r2SCAN+D3(BJ) run on trigonal HfTaS₂Se₂ (space group P3m1, #156), Cl_S center (next to 3 Hf), 1/8 substitution finished: DOS near EF (about ±0.4 eV) = 0.408 states/eV per atom
DFT-PBEsol run on tetragonal Y₅Ru₄Ga (space group P4/mmm, #123), V_Y× center (13-fold site), simulation box of 40 atoms finished: DOS near EF (about ±0.4 eV) = 0.754 states/eV per atom
HSEsol run on tetragonal MgPtIn₄ (space group I4/mcm, #140) finished: DOS near EF (about ±0.4 eV) = 0.330 states/eV per atom
DFT-r2SCAN run on cubic CaMgAl₄ (space group F4̄3m, #216) finished: DOS near EF (about ±0.4 eV) = 0.484 states/eV per atom
r2SCAN+rVV10 run on orthorhombic SnSTe (space group Imma, #74), V_Sn× center (6-fold site), simulation box of 36 atoms finished: DOS near EF (about ±0.4 eV) = 0.193 states/eV per atom
AM05 run on trigonal TaNb₂MoC₂ (space group P3m1, #156), Si_C center (next to 6 Nb), 1/8 substitution finished: DOS near EF (about ±0.4 eV) = 0.435 states/eV per atom
DFT-HSE06 run on eta-Fe₅Si₃, Cu_Si center, 1/12 substitution finished: DOS near EF (about ±0.4 eV) = 0.237 states/eV per atom, near-EF spin polarization = -31.61 %, total magnetic moment per cell = 47.83 Bohr magnetons, maximum site-projected spin moment = 3.137 Bohr magnetons
DFT (LDA) run on Y2Ni2Sn (space group P2/m) finished: DOS near EF (about ±0.4 eV) = 0.699 states/eV per atom